Computed values

1. gaseous HCOF, name: formyl fluoride: ωB97M-V//ωB97X-D3(BJ) (remark: the ion is at best metastable) C 2p share of the extra electron's orbital in the relaxed anion 43 %, O 2p share of the extra electron's orbital in the relaxed anion 30 %, C 2s share of the extra electron's orbital in the relaxed anion 9 %, F 2p share of the extra electron's orbital in the relaxed anion 6 %, share of the extra electron's orbital in the relaxed anion that lies outside the free atoms' occupied shells 8 %, root-mean-square radius of the extra electron's orbital in the relaxed anion 1.6 Å
2. diamond cubic Si (space group Fd-3m), interstitial Zn, charge 0: r2SCAN (remark: such values missed their lab check; one k-point can split like atoms by about 0.3 eV; the frozen core may make Si's shifts 10 to 20% too large) initial-state Si 2p binding-energy shift from the perfect crystal (mean over 4 atoms 2.5 Å from the defect's centre) 0.32 eV, initial-state Si 2p binding-energy shift from the perfect crystal (mean over 3 atoms 2.7 Å from the defect's centre) 0.25 eV, initial-state Si 2p binding-energy shift from the perfect crystal (mean over 3 atoms 2.8 Å from the defect's centre) 0.24 eV, initial-state Si 2p binding-energy shift from the perfect crystal (mean over 5 atoms 4.5 Å from the defect's centre) 0.05 eV
3. 2H-molybdenum(IV) sulfide, Pd-for-Mo substitution: DD-RSH-CAM (remark: a less sure level; a lower state may be missing) emission width at 300 K (electron capture at charge 0) 0.21 eV
4. reactant complex of the gas-phase addition Mo((CH3)3CN)2(N(CH3)2)2 + H2O → Mo((CH3)3CNH)((CH3)3CN)(N(CH3)2)2(OH), spin-zero state: r2SCAN-D4//ωB97X-D3(BJ) (remark: not checked against measurements) enthalpy at 298 K relative to the separated reactants -24.9 kJ/mol